DFT results

[GGA-PBEsol] trigonal Pb3S2Se [P-3m1]: modulus of rigidity (Hill average) = 31.91 GPa, Young's modulus (Voigt–Reuss–Hill average) = 80.81 GPa, elastic constant C11 = 98.28 GPa, elastic constant C12 = 29.93 GPa, elastic constant C13 = 44.88 GPa
[EAM (force field)] cubic Ta5W3 [Im-3m]: modulus of rigidity (Hill average) = 91.85 GPa, Young's modulus (Voigt–Reuss–Hill average) = 243.1 GPa, elastic constant C11 = 322.1 GPa, elastic constant C12 = 182.9 GPa, elastic constant C44 = 110.6 GPa
[MACE-MPA-0 (machine-learned potential)] trigonal GeSi4C4Sn [P3m1] (remark: doubtful: it relaxed to a cell whose proportions differ from the given one's by over 8%): modulus of rigidity (Hill average) = 60.18 GPa, Young's modulus (Voigt–Reuss–Hill average) = 157.2 GPa, elastic constant C11 = 238.1 GPa, elastic constant C12 = 74.95 GPa, elastic constant C13 = 94.60 GPa, elastic constant C33 = 214.0 GPa
[r²SCAN] trigonal Ga5AlAs5Sb [P3m1]: modulus of rigidity (Hill average) = 43.56 GPa, Young's modulus (Voigt–Reuss–Hill average) = 107.8 GPa, elastic constant C11 = 132.4 GPa, elastic constant C12 = 42.85 GPa, elastic constant C13 = 27.35 GPa, elastic constant C33 = 157.0 GPa
[PET-MAD-S 1.6 (machine-learned potential)] Al3PAs2 [P3m1]: modulus of rigidity (Hill average) = 41.79 GPa, Young's modulus (Voigt–Reuss–Hill average) = 104.9 GPa, elastic constant C11 = 135.4 GPa, elastic constant C12 = 43.56 GPa, elastic constant C13 = 34.68 GPa, elastic constant C33 = 145.0 GPa
[MACE-MPA-0 (machine-learned potential)] MgHgS2 [R3m]: modulus of rigidity (Hill average) = 16.76 GPa, Young's modulus (Voigt–Reuss–Hill average) = 45.47 GPa, elastic constant C11 = 83.77 GPa, elastic constant C12 = 42.99 GPa, elastic constant C13 = 34.86 GPa, elastic constant C33 = 83.57 GPa
[MACE-MPA-0 (machine-learned potential)] double perovskite Ba2LuNbO6: modulus of rigidity (Hill average) = 81.25 GPa, Young's modulus (Voigt–Reuss–Hill average) = 205.1 GPa, elastic constant C11 = 270.2 GPa, elastic constant C12 = 80.30 GPa, elastic constant C44 = 73.21 GPa, polycrystalline Poisson's ratio ν (Hill average) = 0.262
[PET-MAD-S 1.6 (machine-learned potential)] hexagonal Hf2ZrNbN4 [P-6m2]: modulus of rigidity (Hill average) = 178.1 GPa, Young's modulus (Voigt–Reuss–Hill average) = 424.9 GPa, elastic constant C11 = 480.4 GPa, elastic constant C12 = 117.2 GPa, elastic constant C13 = 86.98 GPa, elastic constant C33 = 535.8 GPa
[PET-MAD-S 1.6 (machine-learned potential)] OsRuAs4 [P2/m]: modulus of rigidity (Hill average) = 120.7 GPa, Young's modulus (Voigt–Reuss–Hill average) = 287.0 GPa, polycrystalline Poisson's ratio ν (Hill average) = 0.189, polycrystalline longitudinal sound velocity = 5.736 km/s, isotropic aggregate VS = 3.554 km/s, ΘD (elastic) = 452.7 K
[MACE-MPA-0 (machine-learned potential)] half-Heusler LiZnAs: modulus of rigidity (Hill average) = 32.41 GPa, Young's modulus (Voigt–Reuss–Hill average) = 82.45 GPa, elastic constant C11 = 95.30 GPa, elastic constant C12 = 42.80 GPa, elastic constant C44 = 37.31 GPa, polycrystalline Poisson's ratio ν (Hill average) = 0.272
[PET-OMAD-S (machine-learned potential)] δ-WN: modulus of rigidity (Hill average) = 119.2 GPa, Young's modulus (Voigt–Reuss–Hill average) = 322.1 GPa, elastic constant C11 = 556.5 GPa, elastic constant C12 = 212.5 GPa, elastic constant C13 = 287.2 GPa, elastic constant C33 = 573.3 GPa; vs experiment: WN (phase not stated): Young's modulus = 390 GPa (single crystal)
[MACE-MPA-0 (machine-learned potential)] rhombohedral LiCuBi2S6 [R3]: modulus of rigidity (Hill average) = 12.91 GPa, Young's modulus (Voigt–Reuss–Hill average) = 36.03 GPa, elastic constant C11 = 79.90 GPa, elastic constant C12 = 48.43 GPa, elastic constant C13 = 45.11 GPa, elastic constant C33 = 77.71 GPa
[PET-OMat-S (machine-learned potential)] monoclinic NbTi3Ge4Si4 [C2]: modulus of rigidity (Hill average) = 95.21 GPa, Young's modulus (Voigt–Reuss–Hill average) = 230.5 GPa, polycrystalline Poisson's ratio ν (Hill average) = 0.211, polycrystalline longitudinal sound velocity = 6.697 km/s, isotropic aggregate VS = 4.055 km/s, ΘD (elastic) = 537.7 K
[r²SCAN] rhombohedral AgGaO2 [R-3m], on the lattice of AgInO2: modulus of rigidity (Hill average) = 15.41 GPa, Young's modulus (Voigt–Reuss–Hill average) = 42.28 GPa, elastic constant C11 = 64.40 GPa, elastic constant C12 = 54.22 GPa, elastic constant C13 = 15.34 GPa
[SevenNet-0 (machine-learned potential)] orthorhombic Pb2SnTiO6 [Amm2]: modulus of rigidity (Hill average) = 31.62 GPa, Young's modulus (Voigt–Reuss–Hill average) = 81.44 GPa, polycrystalline Poisson's ratio ν (Hill average) = 0.288, polycrystalline longitudinal sound velocity = 3.779 km/s, isotropic aggregate VS = 2.063 km/s, ΘD (elastic) = 277.0 K
[MACE-MPA-0 (machine-learned potential)] cubic ZrCoAs [F-43m]: modulus of rigidity (Hill average) = 86.37 GPa, Young's modulus (Voigt–Reuss–Hill average) = 225.5 GPa, elastic constant C11 = 309.0 GPa, elastic constant C12 = 135.7 GPa, elastic constant C44 = 86.19 GPa, polycrystalline Poisson's ratio ν (Hill average) = 0.306